Computed values

V_Si near the nitrided SiO₂/4H-SiC interface on the polar faces, depth 3.2 Å into 4H-SiC measured from interface 1, the (0001) Si face of 4H-SiC facing nitrided SiO₂ | HSE06 hybrid DFT (remark: one site in one model; the defect moves or rebonds away from this site; its rebonding leaves an atom further out short of a bond; this method missed its lab check) | transition level above valence band of 4H-SiC (+2/+1) 1.01 eV | transition level above valence band of 4H-SiC (+1/-1) 2.01 eV